Computed values

When As2TlO4F (C2/m) is calculated with r²SCAN (remark: doubtful: it relaxed to a cell whose proportions differ from the given one's by over 8%), the electron effective mass m* is 0.62 mₑ.
When Sr6SeSTe4 (C2/m, monoclinic) is calculated with GGA-PBEsol (remark: doubtful), the electron effective mass m* is 0.35 mₑ.
When sodium yttrium scandium telluride (Na<sub>2</sub>YScTe<sub>4</sub>) (P2/m, no. 10) is calculated with r²SCAN (remark: doubtful), the electron effective mass m* is 0.60 mₑ.
We ran HSE03 on magnesium cadmium zinc selenide (MgCd<sub>2</sub>ZnSe<sub>4</sub>) (R3m, no. 160) and found that its electron effective mass m* is 0.13 mₑ.
We ran HSE on calcium aluminum phosphide (CaAl<sub>2</sub>P<sub>2</sub>) (R-3m, no. 166) and found that its electron effective mass m* is 0.34 mₑ.
When InSbSe<sub>3</sub> (Cmc2<sub>1</sub>, no. 36) is calculated with r²SCAN+D4, the electron effective mass m* is 0.29 mₑ.
When Na<sub>2</sub>YSbO<sub>4</sub> (P2/m, no. 10) is calculated with GGA-PBEsol, the electron effective mass m* is 0.43 mₑ.
When potassium calcium magnesium fluoride (K<sub>2</sub>CaMgF<sub>6</sub>) (Fm-3m, no. 225) is calculated with MVS, the electron effective mass m* is 0.55 mₑ.
We ran TASK on In3BP3Sb (Amm2) and found that its electron effective mass m* is 0.10 mₑ.
When Ga<sub>2</sub>Al<sub>2</sub>As<sub>3</sub>Sb (Fmm2, no. 42) is calculated with HISS, the electron effective mass m* is 0.15 mₑ.
When CaGeTe<sub>2</sub> (P4/mmm, no. 123) is calculated with GGA-PBEsol, the electron effective mass m* is 0.09 mₑ.
We ran GGA-PBEsol on HfTi<sub>3</sub>Si<sub>2</sub>C<sub>6</sub> (P3m1, no. 156) (remark: doubtful) and found that its electron effective mass m* is 0.71 mₑ.